{"compound": "tetragonal Hf₃VCN₃", "space_group": "I4mm, no. 107", "system": "+1% biaxial strain in the (001) plane", "method": "PBE", "remark": "doubtful", "strain normal to the (001) plane [%]": -0.518}
{"compound": "rhombohedral PbZnSe₂", "space_group": "R-3m, no. 166", "method": "r2SCAN", "remark": "doubtful: it includes the strain energy of another functional's geometry", "formation energy [eV/atom]": -0.6}
{"compound": "Ca3In", "space_group": "Fm-3m", "system": "-0.75% biaxial strain in the (111) plane", "method": "CHGNet 0.3.0 (machine-learned potential)", "remark": "without LO-TO splitting", "highest zone-center phonon frequency [cm-1]": 160}
{"compound": "rhombohedral Ti₂CN", "space_group": "R-3m, no. 166", "system": "+1% biaxial strain in the (0001) plane", "method": "PBEsol", "density of states within about 0.2 eV of the Fermi level [states/eV per atom]": 0.324, "mean Fermi velocity [10⁵ m/s]": 6.046, "energy relative to the unstrained cell [meV/atom]": 3.462, "mean in-plane stress, positive in tension [GPa]": 5.967}